Relaxed structures from a DFT study of the gas-phase oxidative addition Cu(acac) + CH4 → CuH(acac)(CH3); acac: acetylacetonate

They can include metastable forms and fragments. Learned potentials proposed many of the starting structures.

A free molecule (6 C, 1 Cu, 11 H and 2 O atoms, triplet), relaxed in ωB97X-D3(BJ):
20
pbc="F F F"
Cu 0.727 1.975 0.649
C -0.021 2.111 -1.77
H 0.949 2.452 -2.141
H -0.285 1.056 -1.872
H -0.81 2.843 -1.587
C 2.174 -1.823 -0.416
H 1.685 -2.801 -0.51
H 2.602 -1.529 -1.386
H 3.008 -1.897 0.299
C 1.228 -0.742 0.051
O 1.738 0.418 0.162
C -0.111 -1.068 0.333
H -0.414 -2.106 0.193
C -1.081 -0.178 0.84
C -2.46 -0.705 1.164
H -3.206 -0.123 0.602
H -2.571 -1.772 0.931
H -2.659 -0.54 2.235
O -0.921 1.062 1.072
H 0.429 3.365 1.152
